Compound & Space group & Case & Method & Minimum direct gap minus fundamental gap (PBEsol-1/2 on Bi 6p) [eV] \\
\hline
orthorhombic Rb$_2$BiH & Pnma, orthorhombic & shells: Bi 6p & PBEsol-1/2 on Bi 6p & 0.03 \\